Simulation summary

Within HSE06 on r2SCAN geometries, a Zn atom (bonded to 4 O; 3.82 Å from the defect) at interstitial H (charge +1; as a hydroxyl; nearest metals Ga at 2.3 Å, Zn at 2.5 Å, Zn at 2.6 Å, Ga at 2.6 Å and Zn at 2.8 Å) in amorphous InGaZnO4 (cooled at 270 K/ps) (remark: such values missed their lab check; a learned potential made the glass; includes a lasting rearrangement of the glass; the sign means little, as η is near 1) is found to have a ⁶⁷Zn quadrupolar coupling constant C_Q of -24.2 MHz.